Computed values

CaAg6Ga4 intermetallic [P-6m2], Sn on the Ga site (9-fold site), 1 out of 12 | r2SCAN | lattice constant a 7.458 Å | lattice constant c 4.347 Å | mean distance from the doped site to its 9 nearest neighbours 2.835 Å | change in volume per atom 1.851 %
Ba4PtAg2 [P-1], neutral Ba vacancy (next to 3 Ag and 2 Pt), 35-atom cell | HSE12s | density of states within about 0.4 eV of the Fermi level 0.552 states/eV per atom
V2PdCu intermetallic [P4/mmm], neutral vanadium monovacancy, 32-atom supercell, elemental reference states | r2SCAN+rVV10 | formation energy 1.8 eV
tin platinum tantalum telluride (SnPtTa4Te12) [P-1] | r2SCAN+D3(BJ) | mean distance from Sn to its 6 nearest neighbours 2.909 Å